- F substituting for one Rh atom at a depth of 2.3 Å in Al/Rh-terminated RhAl(110), F relaxes off the site: r2SCAN+rVV10 on rescaled rev-vdW-DF2 geometries (remark: the same calculation in rev-vdW-DF2 missed its lab check on pure metals; metastable, as the impurity lies over 1 eV lower away from the site) F-for-Rh substitutional energy with μ(F) = E(HF, gas) − ½E(H2, gas) and μ(Rh) = E(solid Rh) per atom 2.73 eV, seg. energy (ref. like site at depth 4.3 Å, negative favors this site) -0.62 eV
- Ni/Si-terminated NiSi(010) with one Ni atom 3.3 Å below the surface replaced by Cu, axes b < a < c: BEEF-vdW on rescaled rev-vdW-DF2 geometries (remark: the same calculation in rev-vdW-DF2 missed its lab check on pure metals) substitution energy ΔE_sub (Cu source: solid Cu, Ni sink: bulk ferromagnetic Ni) 1.27 eV, seg. energy (ref. like site at depth 5.0 Å, negative favors this site) -0.02 eV
- single substitutional C impurity in the surface plane of W(100), C relaxes off the site: BEEF-vdW on rescaled rev-vdW-DF2 geometries (remark: the same calculation in rev-vdW-DF2 missed its lab check on pure metals; metastable, as the impurity lies lower away from the site) substitution energy E_subst with CH4 gas minus 2 H2 as the C source and solid W as the W sink 0.93 eV, seg. energy (ref. like site at depth 4.6 Å, negative favors this site) -3.40 eV
- Ti substituting for one Mo atom at a depth of 1.4 Å in Mo(100): BEEF-vdW on rescaled rev-vdW-DF2 geometries (remark: the same calculation in rev-vdW-DF2 missed its lab check on pure metals) Ti-for-Mo substitution energy vs. solid titanium and molybdenum -0.54 eV, seg. energy (ref. like site at depth 4.6 Å, negative favors this site) -0.01 eV
- S in place of one Si atom in the top plane of the Ru/Si-terminated CsCl-type RuSi(110) surface, S relaxes off the site: RPBE on rescaled rev-vdW-DF2 geometries (remark: the same calculation in rev-vdW-DF2 missed its lab check on pure metals) substitutional formation energy E_f (μ_S from gaseous H2S minus H2, μ_Si from bulk solid Si) 0.80 eV, seg. energy (ref. like site at depth 4.2 Å, negative favors this site) -1.76 eV
- Al in place of one Mo atom 1.7 Å below the Si-terminated hexagonal MoSi2(10-11) surface, Al relaxes off the site: BEEF-vdW on rescaled rev-vdW-DF2 geometries (remark: the same calculation in rev-vdW-DF2 missed its lab check on pure metals) Al-for-Mo substitution energy vs. solid aluminum and molybdenum 1.85 eV, seg. energy (ref. like site at depth 4.6 Å, negative favors this site) -1.10 eV
- Si substituting for one Ru atom in the top layer of the Al/Ru-terminated RuAl(110) surface: BEEF-vdW on rescaled rev-vdW-DF2 geometries (remark: the same calculation in rev-vdW-DF2 missed its lab check on pure metals) Si-for-Ru substitution energy vs. solid silicon and ruthenium -0.56 eV, seg. energy (ref. like site at depth 4.2 Å, negative favors this site) -1.36 eV
- Ru in place of one Ir atom 4.6 Å below the stepped Ir(211) surface: RPBE on rescaled rev-vdW-DF2 geometries (remark: the same calculation in rev-vdW-DF2 missed its lab check on pure metals) Ru-for-Ir substitution energy vs. solid ruthenium and iridium -0.17 eV
- Ag replacing one Ni atom at a depth of 4.4 Å in Ni-terminated δ-Ni2Si(100), axes b < a < c: RPBE on rescaled rev-vdW-DF2 geometries (remark: the same calculation in rev-vdW-DF2 missed its lab check on pure metals; the clean slab may be magnetic) substitution energy ΔE_sub (Ag source: solid Ag, Ni sink: bulk ferromagnetic Ni) 1.69 eV
- Ru_Si in the topmost plane of tetragonal WSi2(112) (Si termination), Ru relaxes off the site: BEEF-vdW on rescaled rev-vdW-DF2 geometries (remark: the same calculation in rev-vdW-DF2 missed its lab check on pure metals) Ru-for-Si substitution energy vs. solid ruthenium and silicon 1.09 eV, seg. energy (ref. like site at depth 4.4 Å, negative favors this site) -1.29 eV
- Ge substituting for one Ru atom at a depth of 0.3 Å in Ru(10-11): RPBE on rescaled rev-vdW-DF2 geometries (remark: the same calculation in rev-vdW-DF2 missed its lab check on pure metals) Ge-for-Ru substitution energy vs. solid germanium and ruthenium -1.29 eV, seg. energy (ref. like site at depth 4.4 Å, negative favors this site) -1.54 eV
- Ti_Si in CoSi2(111) (Si termination, depth 6.1 Å): RPBE on rescaled rev-vdW-DF2 geometries (remark: the same calculation in rev-vdW-DF2 missed its lab check on pure metals; the thin clean slab is slightly more stable with its upper planes slid) Ti-for-Si substitution energy vs. solid titanium and silicon -0.17 eV
- O in place of one Si atom 1.5 Å below the Si-terminated IrSi(011) surface, axes b < a < c, O relaxes off the site: rev-vdW-DF2 (remark: this method missed its lab check on pure metals; metastable, as the impurity lies lower away from the site) substitutional formation energy E_f (μ_O from gaseous H2O minus H2, μ_Si from bulk solid Si) 3.47 eV, seg. energy (ref. like site at depth 4.5 Å, negative favors this site) -1.28 eV
- Ni in place of one Si atom 0.4 Å below the Si-terminated NbSi2(10-12) surface, Ni relaxes off the site: RPBE on rescaled rev-vdW-DF2 geometries (remark: the same calculation in rev-vdW-DF2 missed its lab check on pure metals) substitution energy E_sub (Ni from FM bulk Ni, Si to bulk Si) 1.08 eV, seg. energy (ref. like site at depth 4.1 Å, negative favors this site) -0.16 eV
- Ni in place of one Rh atom in the top plane of the Rh(110) surface: RPBE on rescaled rev-vdW-DF2 geometries (remark: the same calculation in rev-vdW-DF2 missed its lab check on pure metals) substitution energy E_sub (Ni from FM bulk Ni, Rh to bulk Rh) -0.07 eV, seg. energy (ref. like site at depth 5.2 Å, negative favors this site) -0.19 eV
- substitutional Cl at a lattice site 5.2 Å below the ferromagnetic Ni(100) surface: rev-vdW-DF2 (remark: this method missed its lab check on pure metals) formation energy of substitutional Cl on the Ni site, with μ_Cl from gas-phase HCl − ½ H2 and μ_Ni from ferromagnetic bulk Ni 2.81 eV
- Al/Co-terminated CoAl(110) with one Al atom 2.1 Å below the surface replaced by Cu: r2SCAN+rVV10 on rescaled rev-vdW-DF2 geometries (remark: the same calculation in rev-vdW-DF2 missed its lab check on pure metals; the slab may have a lower magnetic state) Cu-for-Al substitution energy vs. solid copper and aluminum 2.08 eV, seg. energy (ref. like site at depth 4.1 Å, negative favors this site) 0.09 eV
- W on Ti's site in amorphous Ti42C17N41, mean over sites: r2SCAN (remark: not checked against measurements; a learned potential made the glass) site-substitution energy against elemental bulk W and Ti 2.52 eV
- Al_Si in Mo3Si(110) (Si termination, depth 3.2 Å): RPBE on rescaled rev-vdW-DF2 geometries (remark: the same calculation in rev-vdW-DF2 missed its lab check on pure metals) Al-for-Si substitution energy vs. solid aluminum and silicon 0.24 eV
- γ-TiAl(110) slab with one Ta-for-Al substitution 2.7 Å from its Al-terminated surface, indices of the four-atom cell: rev-vdW-DF2 (remark: this method missed its lab check on pure metals) Ta-for-Al substitution energy vs. solid tantalum and aluminum 1.14 eV, seg. energy (ref. like site at depth 5.5 Å, negative favors this site) 0.10 eV
- W_Al in CuAl2(001) (θ phase, Al termination, depth 4.7 Å): rev-vdW-DF2 (remark: this method missed its lab check on pure metals) W-for-Al substitution energy vs. solid tungsten and aluminum 1.24 eV
- F in place of one Ti atom 1.3 Å below the Si-terminated C49-TiSi2(021) surface, axes a < c < b, F relaxes off the site: RPBE on rescaled rev-vdW-DF2 geometries (remark: the same calculation in rev-vdW-DF2 missed its lab check on pure metals; the real surface would probably be partly covered by its own adatoms; a host atom moved far off its site; metastable, as the impurity lies lower away from the site) F-for-Ti substitutional energy with μ(F) = E(HF, gas) − ½E(H2, gas) and μ(Ti) = E(solid Ti) per atom 2.51 eV, seg. energy (ref. like site at depth 4.5 Å, negative favors this site) -1.81 eV
- In_Si in PtSi(011) (Si termination, depth 3.1 Å), axes b < a < c: RPBE on rescaled rev-vdW-DF2 geometries (remark: the same calculation in rev-vdW-DF2 missed its lab check on pure metals) substitutional impurity formation energy (μ_In set by gaseous InH3 minus 3/2 H2, μ_Si by bulk solid Si) -1.03 eV, seg. energy (ref. like site at depth 5.1 Å, negative favors this site) -0.05 eV
- one germanium atom incorporated in MnP-type RhSi at the rhodium lattice site 0.8 Å below the (011) surface terminated by silicon, axes b < a < c, Ge relaxes off the site: rev-vdW-DF2 (remark: this method missed its lab check on pure metals; metastable, as the impurity lies lower away from the site) Ge-for-Rh substitution energy vs. solid germanium and rhodium 1.71 eV
- single C-for-Ni substitution 3.8 Å under the terminating Si plane of NiSi2(111), C relaxes off the site: RPBE on rescaled rev-vdW-DF2 geometries (remark: the same calculation in rev-vdW-DF2 missed its lab check on pure metals; a whole plane shifted sideways, so it may depend on the slab's size) substitutional incorporation energy of C from CH4 gas, with 2 H2 released and the displaced Ni placed in ferromagnetic solid Ni 5.38 eV
- Al substituting for W in amorphous WSi2, mean over sites: RPBE on r2SCAN geometries (remark: not checked against measurements; a learned potential made the glass) site-substitution energy against elemental bulk Al and W 0.92 eV
- Al substituting for one Cu atom at a depth of 5.4 Å in Cu(100): r2SCAN+rVV10 on rescaled rev-vdW-DF2 geometries (remark: the same calculation in rev-vdW-DF2 missed its lab check on pure metals) Al-for-Cu substitution energy vs. solid aluminum and copper -0.72 eV
- Si in place of one Pt atom 4.6 Å below the Pt(111) surface: rev-vdW-DF2 (remark: this method missed its lab check on pure metals) Si-for-Pt substitution energy vs. solid silicon and platinum -1.33 eV
- single Pt-for-Ta substitution 1.2 Å under the terminating Si plane of TaSi2(10-12): rev-vdW-DF2 (remark: this method missed its lab check on pure metals) Pt-for-Ta substitution energy vs. solid platinum and tantalum 0.17 eV, seg. energy (ref. like site at depth 4.2 Å, negative favors this site) -1.46 eV
- Al/Ir-terminated IrAl(110) with one outermost Al atom replaced by F, F relaxes off the site: rev-vdW-DF2 (remark: this method missed its lab check on pure metals) F-for-Al substitutional energy with μ(F) = E(HF, gas) − ½E(H2, gas) and μ(Al) = E(solid Al) per atom 2.48 eV, seg. energy (ref. like site at depth 4.4 Å, negative favors this site) -3.25 eV
- P in place of one Al atom in the top plane of the Al-terminated NiAl(100) surface: rev-vdW-DF2 (remark: this method missed its lab check on pure metals; the clean slab may be magnetic; metastable, as the impurity lies lower away from the site) substitutional impurity formation energy (μ_P set by gaseous PH3 minus 3/2 H2, μ_Al by bulk solid Al) -0.33 eV
- Ru substituting for one Pd atom at a depth of 3.9 Å in Pd(100): BEEF-vdW on rescaled rev-vdW-DF2 geometries (remark: the same calculation in rev-vdW-DF2 missed its lab check on pure metals) Ru-for-Pd substitution energy vs. solid ruthenium and palladium 0.53 eV